With HSE06-D3(BJ)//r2SCAN+rVV10, we obtain for the etch step (*Ge)(*GeH)2GeH + H(g) → (*GeH)2GeH2 + *Ge• (H• breaking the Ge-Ge back bond) on (110) surface of germanium with every outermost atom terminated by a single hydrogen atom (simulation cell of 1.36 nm²) (remark: not checked against measurements) a relative energy of the product (separated reactants = 0) of -0.92 eV.
With RPBE//rev-vdW-DF2, we obtain for the surface reaction RuOF_ads → RuO_ads + F_ads on Ru(0001) with 7.9 × 10¹⁴ cm⁻² of preadsorbed O (in-plane cell area 1.02 nm²) (remark: this method puts whole depositions too far uphill) a surface reaction energy ΔE, each adsorbate in its own cell of 0.84 eV.
Calculations on the elementary step RuH2(PF3)3* → RuH(PF3)3* + H* on the Ru/Si-terminated (110) surface of RuSi in the CsCl structure type with r2SCAN+rVV10//rev-vdW-DF2 (remark: this method puts whole depositions too far uphill) yield a surface reaction energy ΔE, each adsorbate in its own cell of -0.41 eV.
With rev-vdW-DF2, we obtain for SiCl3I(ads) → SiCl3(ads) + I(ads) on Si-terminated tetragonal MoSi2(112) (remark: not checked against measurements) a surface reaction energy ΔE, each adsorbate in its own cell of -1.58 eV.
With RPBE//rev-vdW-DF2, we obtain for the dissociation step cyclo[CH(O)CHCHCHCHCH]_ads → C6H6_ads + O_ads on the Mo(111) slab (remark: not checked against measurements) a surface reaction energy ΔE, each adsorbate in its own cell of -1.08 eV.
With RPBE//rev-vdW-DF2, we obtain for the reaction SiH2I2* → SiH2I* + I* on Si-terminated TaSi2(10-12) (remark: not checked against measurements; the surface itself rearranges) a surface reaction energy ΔE, each adsorbate in its own cell of -0.80 eV.
Calculations on the reaction MoCl5 → MoCl5* (between the inhibitors) at a full inhibitor layer of 1-hexyne (bound by BuCCH → C6H9* + ½ H2; 5.6 per nm²) on bare TiN(100) (1.78 nm² cell) with rev-vdW-DF2//r2SCAN+rVV10 (remark: not checked against measurements; other bonds change too; the inhibitors move aside, over an unknown barrier) yield a final-state energy with products adsorbed, relative to reactants at infinite separation of -1.95 eV.
Calculations on the reaction OctSH → C8H17S* + H* (OctSH = 1-octanethiol) on clean tungsten (110) surface (A = 1.48 nm² per cell) with rev-vdW-DF2//r2SCAN+rVV10 (remark: not checked against measurements) yield a reaction energy with the products still adsorbed and the surface annealed, referenced to the separated reactants of -3.77 eV.
With optB88-vdW//r2SCAN+rVV10, we obtain for the reaction Hf(NEtMe)4 → HfC12H32N4(H)* (in which the surface's O-H bond parts, with what it took from the surface in brackets; Hf(NEtMe)4 = tetrakis(ethylmethylamido)hafnium) at a full inhibitor layer of acetylacetone (enol) (bound by Hacac + OH* → C5H7O2* + H2O; 3.3 per nm²), less one molecule per cell, on amorphous HfO2 with 6.7 OH/nm² (A = 1.19 nm² per cell) (remark: not checked against measurements; a product has no bond to the surface, and might desorb; one patch of a glass that a learned potential made) a final-state energy with products adsorbed, relative to reactants at infinite separation of -0.21 eV.
Calculations on the surface reaction Cu(CH3C(CH2)CH3)(ads) → Cu(ads) + CH3C(CH2)CH3(ads) on θ-CuAl2(001), Al-terminated with RPBE//rev-vdW-DF2 (remark: this method puts whole depositions too far uphill; the surface itself rearranges) yield a surface reaction energy ΔE, each adsorbate in its own cell of 0.28 eV.
With rev-vdW-DF2, we obtain for Ti(CH3)I3(ads) → TiI3(ads) + CH3(ads) on γ-TiAl(110) with Al termination (remark: this method puts whole depositions too far uphill) a surface reaction energy ΔE, each adsorbate in its own cell of 0.19 eV.
Calculations on the reaction Ru(chd)(CO)3 → Ru(chd)(CO)2* + CO* (Ru(chd)(CO)3 = tricarbonyl(1,3-cyclohexadiene)ruthenium) on clean platinum (111) surface (A = 1.07 nm² per cell) with RPBE//r2SCAN+rVV10 (remark: not checked against measurements; its electronic state is in doubt) yield a reaction energy with the products still adsorbed and the surface annealed, referenced to the separated reactants of -1.42 eV.
Calculations on the reaction PH3 → PH2* + H* (opening one of the surface's Si-Si bonds) on H/Si(100)-(2×1) at one H per dimer atom (A = 1.18 nm² per cell) with optB88-vdW//r2SCAN+rVV10 (remark: not checked against measurements) yield a final-state energy with products adsorbed, relative to reactants at infinite separation of -0.40 eV.
With rev-vdW-DF2//r2SCAN+rVV10, we obtain for the reaction H* + H* → H2(g) (recombinative desorption) at two bonded surface atoms (Ga-H and N-H) on otherwise adsorbate-free GaN(11-20) surface (A = 1.14 nm² per surface cell) (remark: not checked against measurements) an E_rxn to fully separated products of 1.07 eV, a reaction energy, final state = products on the surface before desorption of 0.99 eV and an energy needed to release the adsorbed product into the gas phase of 0.09 eV.
Calculations on the etch step *CoCl + *Cl → CoCl2(g) (the Co is an adatom, and takes Cl from the terrace) on Co(0001) with a terrace Cl coverage of 7.1 nm⁻² (surface area of 0.84 nm² per cell) with rev-vdW-DF2//r2SCAN+rVV10 (remark: not checked against measurements) yield an energy change to the adsorbed product in its lowest-energy binding mode found of -0.50 eV.
With rev-vdW-DF2, we obtain for Co(CH2CHCH2)(ads) → Co(CH2CHCH)(ads) + H(ads) on CoAl(110) with mixed Al/Co termination (remark: this method puts whole depositions too far uphill; the program warned about an electronic state) a surface reaction energy ΔE, each adsorbate in its own cell of -0.04 eV.
With rev-vdW-DF2, we obtain for the reaction CHCHCH* → C2H2* + CH* on Si-terminated PtSi(011) (axes b < a < c) (remark: not checked against measurements; the surface itself rearranges) a surface reaction energy ΔE, each adsorbate in its own cell of 1.35 eV.
Calculations on the reaction CH2CHCH2* → CH2CHCH* + H* on Si-terminated CoSi2(111) precovered with 16.1 Si per nm² (1.12 nm² cell) with RPBE//rev-vdW-DF2 (remark: not checked against measurements) yield a surface reaction energy ΔE, each adsorbate in its own cell of 0.10 eV.
Calculations on the reaction MoO(NH2)Cl4* → MoO(HCl)(NH)Cl3* on Mo/N-terminated β-Mo2N(001) with r2SCAN+rVV10//rev-vdW-DF2 (remark: this method puts whole depositions too far uphill; may include the slab's own magnetism) yield a surface reaction energy ΔE, each adsorbate in its own cell of 1.29 eV.
With optB88-vdW//rev-vdW-DF2, we obtain for the reaction Ti(CH3CH(CH3)O)3(CH3C(CH3)O)* → Ti(CH3CH(CH3)O)3* + CH3C(CH3)O* on Si-terminated C54-TiSi2(111) (remark: this method puts whole depositions too far uphill) a surface reaction energy ΔE, each adsorbate in its own cell of -0.18 eV.
With optB88-vdW//rev-vdW-DF2, we obtain for the dissociation of adsorbed IrCl into adsorbed Ir and Cl on Ir(111) with 5.8 preadsorbed I atoms per nm² (in-plane cell area 1.03 nm²) (remark: this method puts whole depositions too far uphill) a surface reaction energy ΔE, each adsorbate in its own cell of -0.33 eV.
With r2SCAN on r2SCAN+rVV10 geometries, we obtain for the reaction As-As + H2O → As-OH + H-As of one molecule with one As-As bond in amorphous As2Se3 (at one 2.55 Å bond picked as typical, with the attacked As bonded to 2 Se and 1 As, and the leaving As to 2 Se and 1 As at angles of 101° and 103° to the bond) (remark: the same calculation in r2SCAN+rVV10 missed its lab check on reaction energies; a learned potential made the glass; the attacked bond doesn't fully break) an energy change on reaction, starting from the free gas and the gas-free glass (negative when favoured) of 1.31 eV.
With HSE06-D3(BJ)//r2SCAN+rVV10, we obtain for the reaction O-H* + Hf(MeCp)2Me(OMe) → O-Hf(MeCp)2Me* + MeOH (Hf(MeCp)2Me(OMe) = methoxo(methyl)bis(methylcyclopentadienyl)hafnium) on methylated amorphous SiO2 with 2.8 Si-CH3/nm² and 1.4 OH/nm² (model of SiOCH) (A = 1.45 nm² per cell) (remark: not checked against measurements; one patch of a glass that a learned potential made; the slab may have a lower form) a final-state energy with products adsorbed, relative to reactants at infinite separation of -0.83 eV, a reaction energy between isolated reactants and isolated products of -0.72 eV, a ΔE, separated reactants → separated products, annealed surface of -1.05 eV and an energy cost of desorbing the volatile by-product of 0.11 eV.
Calculations on the etch step *TiCl + HCl(g) → *TiCl-Cl + H (on 1 O) (HCl splitting its H-Cl bond) on chlorinated rutile TiO2(110) surface with 2.6 terminal and 2.6 bridging Cl atoms per nm² (surface area of 1.15 nm² per cell) with ωB97M-V//r2SCAN+rVV10 (remark: not checked against measurements; includes the strain of a crowded layer; other bonds change too; sensitive to the slab's thickness; the product isn't quite the equation's) yield an energy of reaction, separated reactants to product of -1.02 eV.